{"formula": "Ac2Te2S", "sg": "Cmc21", "xc": "r2SCAN+rVV10", "average Ac Bader charge [e]": 1.98, "average Te Bader charge [e]": -1.30, "average S Bader charge [e]": -1.37}
{"formula": "SnPTe3", "sg": "Pc", "xc": "r2SCAN+rVV10", "average Sn Bader charge [e]": 0.74, "average P Bader charge [e]": -0.18, "average Te Bader charge [e]": -0.19}
{"formula": "La2GeSi3", "sg": "Pmm2", "xc": "r2SCAN", "average La Bader charge [e]": 1.43, "average Ge Bader charge [e]": -0.86, "average Si Bader charge [e]": -0.67}
{"formula": "Ba2Mg5Zn4", "sg": "C2/m", "xc": "r2SCAN", "average Ba Bader charge [e]": 1.17, "average Mg Bader charge [e]": 1.03, "average Zn Bader charge [e]": -1.87}
{"formula": "SrCoPoO5", "sg": "C2/c", "xc": "r2SCAN+U", "average Sr Bader charge [e]": 1.67, "average Co Bader charge [e]": 1.41, "average Po Bader charge [e]": 2.97, "average O Bader charge [e]": -1.21}
{"formula": "Ni2TaGa", "sg": "P63/mmc", "xc": "r2SCAN", "average Ni Bader charge [e]": -0.76, "average Ta Bader charge [e]": 1.38, "average Ga Bader charge [e]": 0.14}
{"formula": "ScFe2Pt9", "sg": "P4/mmm", "xc": "r2SCAN", "average Sc Bader charge [e]": 1.72, "average Fe Bader charge [e]": 1.05, "average Pt Bader charge [e]": -0.42}
{"formula": "C5H18CeClO10", "sg": "P-1", "xc": "r2SCAN+rVV10", "average Ce Bader charge [e]": 2.33, "average H Bader charge [e]": 0.43, "average C Bader charge [e]": 0.68, "average O Bader charge [e]": -1.27, "average Cl Bader charge [e]": -0.75}
{"formula": "C6H8N2O", "sg": "P21/c", "xc": "r2SCAN+rVV10", "average C Bader charge [e]": 0.50, "average H Bader charge [e]": 0.11, "average O Bader charge [e]": -1.25, "average N Bader charge [e]": -1.33}
{"formula": "Sr8Mn3N9", "sg": "P21/c", "xc": "r2SCAN", "average Sr Bader charge [e]": 1.45, "average Mn Bader charge [e]": 0.89, "average N Bader charge [e]": -1.59}
{"formula": "C3H7NNiO7", "sg": "P212121", "xc": "r2SCAN+U+rVV10", "average N Bader charge [e]": -0.62, "average H Bader charge [e]": 0.36, "average Ni Bader charge [e]": 1.41, "average C Bader charge [e]": 1.69, "average O Bader charge [e]": -1.19}
{"formula": "Mn2Ni3P", "sg": "R-3m", "xc": "r2SCAN", "average Mn Bader charge [e]": 0.78, "average Ni Bader charge [e]": -0.31, "average P Bader charge [e]": -0.64}